Calculated properties

Within r2SCAN shifted to the HSE06 gap+SOC, RbIrTe2 in R-3m is found to have a n_o(589 nm) of 4.52 and a refractive index for 589 nm light polarised parallel to the c-axis of 2.87.

Within r2SCAN+U+rVV10 shifted to the HSE06 gap, the cesium iron bromide Cs3Fe2Br9 in P63/mmc is found to have a n_o(589 nm) of 2.17 and a refractive index for 589 nm light polarised parallel to the c-axis of 2.16.